First-principles data

Task: estimate the r2SCAN+D3(BJ)-ATM result for Y5Ga3Ge in Cm.
Answer: density of electronic states g(E) within roughly 0.4 eV on either side of the Fermi level 0.647 states/eV per atom and energy of mixing ΔE_mix (reference states: Y₅Ga₄ and Y₅Ge₄, both in space group C2/m) -8.196 meV/atom

Q: What does GGA-PBEsol give for the Pb_Ti defect in MAX-phase CGaTi₂ (1 in 16)?
A: The density of electronic states g(E) within roughly 0.4 eV on either side of the Fermi level is 0.371 states/eV per atom.

Task: estimate the HSE06 result for Mg2Cu3Ge in P63/mmc.
Answer: density of electronic states g(E) within roughly 0.4 eV on either side of the Fermi level 0.170 states/eV per atom

Q: What does BEEF-vdW give for V substituting for Mo (site 3 of 4) in TaMo4Se10 in P1 (1 in 8)?
A: The density of electronic states g(E) within roughly 0.4 eV on either side of the Fermi level is 0.390 states/eV per atom, the spin polarization near the Fermi level is -1.50 %, the total magnetic moment per cell is 1.01 μB and the largest on-site spin moment is 0.617 μB.

Task: estimate the MGGAC result for W in Pm-3n.
Answer: density of electronic states g(E) within roughly 0.4 eV on either side of the Fermi level 0.366 states/eV per atom

Task: estimate the GGA-PBEsol result for a neutral Hf vacancy in SrHfIr2Al in I-4m2 (25-atom cell).
Answer: density of electronic states g(E) within roughly 0.4 eV on either side of the Fermi level 0.466 states/eV per atom

Q: What does GGA-PBEsol give for the Cu_Ru defect in Nb₄RuV in P4/mmm (1 in 4)?
A: The density of electronic states g(E) within roughly 0.4 eV on either side of the Fermi level is 1.014 states/eV per atom.

Q: What does GGA-PBEsol give for CoMg₂RhSb₂ in Ibam?
A: The density of electronic states g(E) within roughly 0.4 eV on either side of the Fermi level is 0.569 states/eV per atom, the spin polarization near the Fermi level is -2.06 % and the largest on-site spin moment is 0.830 μB.

Q: What does HISS give for the Y_Hf defect in HfSTe₇Zr₃ in P3m1 (1 in 4)?
A: The density of electronic states g(E) within roughly 0.4 eV on either side of the Fermi level is 0.116 states/eV per atom.

Q: What does HISS give for Ag substituting for Pd (site 3 of 4) in TiPd9Al2 in P4/mmm (1 in 36)?
A: The density of electronic states g(E) within roughly 0.4 eV on either side of the Fermi level is 0.319 states/eV per atom.

Task: estimate the r²SCAN result for Ir₂Pt in Cmcm.
Answer: density of electronic states g(E) within roughly 0.4 eV on either side of the Fermi level 1.135 states/eV per atom

Task: estimate the HSE06 result for the Zr_Ti defect in Cr₄TaTi in F4̄3m (1 in 4).
Answer: density of electronic states g(E) within roughly 0.4 eV on either side of the Fermi level 0.408 states/eV per atom

Task: estimate the HSEsol result for the As_In defect in BiIn in P4/nmm (1 in 16).
Answer: density of electronic states g(E) within roughly 0.4 eV on either side of the Fermi level 0.301 states/eV per atom

Q: What does r2SCAN+SOC give for a neutral Al vacancy (next to 5 Al, 4 Rh, 4 Ru and 1 Ta) in TaRu2RhAl2 in P4mm (48-atom cell)?
A: The density of electronic states g(E) within roughly 0.4 eV on either side of the Fermi level is 0.573 states/eV per atom.

Q: What does GGA-PBEsol give for CoMn₃P₄ in Pm?
A: The density of electronic states g(E) within roughly 0.4 eV on either side of the Fermi level is 0.789 states/eV per atom, the spin polarization near the Fermi level is -10.94 % and the largest on-site spin moment is 0.361 μB.

Task: estimate the GGA-PBEsol result for O₂S₇W₃ in Cmmm.
Answer: density of electronic states g(E) within roughly 0.4 eV on either side of the Fermi level 0.552 states/eV per atom

Q: What does OFR2 give for BiNbTi₆ in Amm2?
A: The density of electronic states g(E) within roughly 0.4 eV on either side of the Fermi level is 1.216 states/eV per atom.

Task: estimate the GGA-PBEsol result for the As_Pd defect in L10 MnPd in P4/mmm (1 in 16).
Answer: density of electronic states g(E) within roughly 0.4 eV on either side of the Fermi level 0.526 states/eV per atom, total magnetic moment per cell 0.000 μB and largest on-site spin moment 3.647 μB

Q: What does LDA give for the Pd_Ni defect in Ni₂SrZn₃ in P6/mmm (1 in 12)?
A: The density of electronic states g(E) within roughly 0.4 eV on either side of the Fermi level is 0.501 states/eV per atom.

Q: What does GGA-PBEsol give for the v_V⁰ defect in AuTi₂V in P4₂/mmc (32-atom cell) (remark: doubtful)?
A: The density of electronic states g(E) within roughly 0.4 eV on either side of the Fermi level is 1.053 states/eV per atom, the spin polarization near the Fermi level is -0.01 %, the total magnetic moment per cell is 2.137 μB and the largest on-site spin moment is 1.157 μB.

Q: What does r²SCAN give for the Ir_Rh defect (11-fold site) in AsRh₅Ti in P4/mmm (1 in 20)?
A: The density of electronic states g(E) within roughly 0.4 eV on either side of the Fermi level is 0.735 states/eV per atom.

Task: estimate the GGA-PBEsol result for the Ba_La defect (13-fold site) in La₄Mg₃Y in P4/mmm (1 in 16).
Answer: density of electronic states g(E) within roughly 0.4 eV on either side of the Fermi level 1.189 states/eV per atom

Task: estimate the HSE06 result for cubic perovskite BaFeO₃.
Answer: density of electronic states g(E) within roughly 0.4 eV on either side of the Fermi level 0.097 states/eV per atom, spin polarization near the Fermi level 93.67 % and largest on-site spin moment 3.728 μB

Q: What does r²SCAN give for Co₈NbRu₄TaW₂ in I4mm?
A: The density of electronic states g(E) within roughly 0.4 eV on either side of the Fermi level is 0.789 states/eV per atom and the energy of mixing ΔE_mix (reference states: TaWRu₂Co₄ and NbWRu₂Co₄, both in space group P4mm) is 0.042 meV/atom.